compound, space group, method, remark, formation energy referenced to the Pm3̄m phases of BaMnAl₃ and BaMnIn₃ [meV atom⁻¹]
BaMnAlIn₂, No. 123, r2SCAN+rVV10, doubtful: the cell and its end members may not have kept one structure, 94.92